crystal & space group & system & functional & remark & surface energy γ [J/m2] & measured \\
\hline
Ga3Al2P2Sb3(11-20) surface & R3m & 8.3 Å film & r2SCAN+SOC & doubtful: it includes the strain energy of another functional's geometry & 0.6 & - \\
intermetallic Fe4Pt4Ni(100) surface & I4/mmm & 12.1 Å film & MACE-MPA-0 (machine-learned potential) & - & 2.2 & - \\
Pt8Ge (platinum germanide) & I4/mmm & (001) slab, 4.0 Å film & SCAN+rVV10 & doubtful: it includes the strain energy of another functional's geometry & 2.2 & - \\
intermetallic Ba5Zn4Ga(101) surface & P4/mmm & 11.7 Å film & HSE06 & doubtful: it includes the strain energy of another functional's geometry & 0.6 & - \\
intermetallic Au7Ag6(10-11) surface & R-3m & 9.3 Å film & EAM (force field) & - & 0.9 & - \\
intermetallic Ti4Ru5Al(101) surface & P4/mmm & 6.0 Å film & r2SCAN & - & 3.0 & - \\
La2NiGaSi2 (lanthanum nickel gallium silicide) & Imm2 & (100) slab, 6.2 Å film & HSE06 & doubtful: it includes the strain energy of another functional's geometry & 1.4 & - \\
Ag2CdSiSSe3(010) surface & Cm & 12.2 Å film & r2SCAN+D3(BJ)-ATM & - & 0.5 & - \\
LaIr4B4 (lanthanum iridium boride) & P42/n & (001) slab, 5.9 Å film & r2SCAN+SOC & doubtful: it includes the strain energy of another functional's geometry & 2.1 & - \\
Ge5Te6(110) surface & C2/m & 17.5 Å film & LDA & doubtful: it includes the strain energy of another functional's geometry & 0.4 & - \\
intermetallic MnPtCu2(100) surface & I4/mmm & 7.4 Å film & r2SCAN+rVV10 & doubtful: it includes the strain energy of another functional's geometry & 2.1 & - \\
intermetallic TaCo2Ni(100) surface & I-4m2 & 5.4 Å film & SevenNet-0 (machine-learned potential) & - & 2.2 & - \\
Rh2O3(II)-type Fe2O3(100) surface & - & 13.8 Å film & r2SCAN & - & 1.0 & Fe2O3 (haematite, R-3c): mean surface energy 1.357 J/m² (surface free energy in vacuo) \\
RuAl12 & Im-3 & (001) surface, 11.2 Å film & r2SCAN+rVV10 & - & 1.4 & - \\
intermetallic Fe6CoPt2Ni(110) surface & P4mm & 5.8 Å film & r2SCAN & - & 2.3 & - \\
NiAs-type NbS(10-10) surface & - & 8.5 Å film & r2SCAN+D3(BJ)-ATM & - & 1.2 & - \\
intermetallic Sr5Mg(10-10) surface & R32 & 8.1 Å film & PET-OMAD-S (machine-learned potential) & - & 0.3 & - \\
ZrNiGe (zirconium nickel germanide) & P63mc & (11-20) slab, 4.1 Å film & r2SCAN+rVV10 & - & 2.2 & - \\
intermetallic YNi4GaAl2(10-10) surface & R-3m & 4.6 Å film & HSE06 & doubtful: it includes the strain energy of another functional's geometry & 1.7 & - \\
V2NbTa2C5 (vanadium niobium tantalum carbide) & I4/mmm & (110) slab, 8.7 Å film & HSE06 & doubtful: it includes the strain energy of another functional's geometry & 1.4 & - \\
La2GeS5(100) surface & Pbam & 11.6 Å film & HSE12 & doubtful: it includes the strain energy of another functional's geometry & 0.5 & - \\
intermetallic V4W3Cr(110) surface & P4/mmm & 10.7 Å film & r2SCAN & - & 3.1 & - \\
YbCr2Si2 & I4/mmm & (100) surface, 3.7 Å film & SevenNet-l3i5 (machine-learned potential) & - & 1.7 & - \\
Hf2Se3 (hafnium selenide) & P21/m & (010) slab, 11.0 Å film & r2SCAN & - & 0.8 & - \\